orthorhombic WS2 (tungsten disulphide) [Pnma] by DFT-r2SCAN (remark: doubtful: it includes the strain energy of another functional's geometry) -> energy relative to the P42/mnm structure 143.1 meV/atom